DFT results

compound, symmetry, theory, result
Y2CrGaC, P4/mmm, r2SCAN meta-GGA, interband part of Im ε(ω) at a photon energy of 0.5 eV 21; interband part of Im ε(ω) at a photon energy of 0.75 eV 20; interband part of Im ε(ω) at a photon energy of 1 eV 28; interband part of Im ε(ω) at a photon energy of 1.25 eV 17; interband part of Im ε(ω) at a photon energy of 1.5 eV 18; interband part of Im ε(ω) at a photon energy of 2 eV 19
cubic Laves phase PrFe2, -, r2SCAN meta-GGA, interband part of Im ε(ω) at a photon energy of 3 eV 16; interband part of Im ε(ω) at a photon energy of 5 eV 6.6
NbFeNiAl, F-43m, r2SCAN meta-GGA, interband part of Im ε(ω) at a photon energy of 3 eV 28; interband part of Im ε(ω) at a photon energy of 5 eV 9.4
Ba3Pt3Zn8, Immm, r2SCAN meta-GGA, interband part of Im ε(ω) at a photon energy of 3 eV 9.2; interband part of Im ε(ω) at a photon energy of 5 eV 4.4
Ba2GaBiP, P21/m, r2SCAN+rVV10, interband part of Im ε(ω) at a photon energy of 0.5 eV 4.4; interband part of Im ε(ω) at a photon energy of 0.75 eV 3.5; interband part of Im ε(ω) at a photon energy of 1 eV 6.8; interband part of Im ε(ω) at a photon energy of 1.25 eV 8.1; interband part of Im ε(ω) at a photon energy of 1.5 eV 7.2; interband part of Im ε(ω) at a photon energy of 2 eV 6.1
YZr5N4, C2/m, r2SCAN meta-GGA, interband part of Im ε(ω) at a photon energy of 3 eV 9.4; interband part of Im ε(ω) at a photon energy of 5 eV 5.7
Sc4GeTe2S, P2/m, r2SCAN meta-GGA, interband part of Im ε(ω) at a photon energy of 3 eV 8.2; interband part of Im ε(ω) at a photon energy of 5 eV 7.2
Cr5Os, P4/mmm, r2SCAN meta-GGA, interband part of Im ε(ω) at a photon energy of 0.5 eV 44; interband part of Im ε(ω) at a photon energy of 0.75 eV 25; interband part of Im ε(ω) at a photon energy of 1 eV 23; interband part of Im ε(ω) at a photon energy of 1.25 eV 23; interband part of Im ε(ω) at a photon energy of 1.5 eV 23; interband part of Im ε(ω) at a photon energy of 2 eV 34
ScAu4ZnAl2, R-3m, r2SCAN meta-GGA, interband part of Im ε(ω) at a photon energy of 0.5 eV 91; interband part of Im ε(ω) at a photon energy of 0.75 eV 66; interband part of Im ε(ω) at a photon energy of 1 eV 48; interband part of Im ε(ω) at a photon energy of 1.25 eV 28; interband part of Im ε(ω) at a photon energy of 1.5 eV 20; interband part of Im ε(ω) at a photon energy of 2 eV 15
Zr3NbPd2, P4/mmm, r2SCAN meta-GGA, interband part of Im ε(ω) at a photon energy of 0.5 eV 101; interband part of Im ε(ω) at a photon energy of 0.75 eV 84; interband part of Im ε(ω) at a photon energy of 1 eV 58; interband part of Im ε(ω) at a photon energy of 1.25 eV 39; interband part of Im ε(ω) at a photon energy of 1.5 eV 29; interband part of Im ε(ω) at a photon energy of 2 eV 17
HfMnRu2, P4/mmm, r2SCAN meta-GGA, interband part of Im ε(ω) at a photon energy of 3 eV 20; interband part of Im ε(ω) at a photon energy of 5 eV 14
IrPdCuSn, F-43m, r2SCAN meta-GGA, interband part of Im ε(ω) at a photon energy of 0.5 eV 40; interband part of Im ε(ω) at a photon energy of 0.75 eV 27; interband part of Im ε(ω) at a photon energy of 1 eV 15; interband part of Im ε(ω) at a photon energy of 1.25 eV 18; interband part of Im ε(ω) at a photon energy of 1.5 eV 17; interband part of Im ε(ω) at a photon energy of 2 eV 12